DFT results

- (101)-oriented tetragonal Co2Ge2Sm surface (I4/mmm, no. 139), 11.0 Å slab: PBEsol+DMFT (remark: 4f levels left out) computed band gap 0.00 eV
- ScPdAuAg (I-4m2), (100) surface, 6.0 Å film: DFT-HSE06 computed band gap 0.00 eV
- Ag2Te3 (Immm), (001) surface, 14.9 Å film: HISS computed band gap 0.00 eV
- Be3ZnCd2Se3Te3 (P31m), (10-10) surface, 12.2 Å film: sX-LDA computed band gap 2.39 eV